Computed values

| formula | space group | functional | result |
|---|---|---|---|
| MnCoNi4 | #25 | PET-OMat-S (machine-learned potential) | minimum optical phonon frequency ω_min at the Γ point (imaginary modes negative) 99.43 cm^-1 |
| LuIr3B2 | #191 | PBEsol | ΔHf -0.67 eV atom⁻¹ |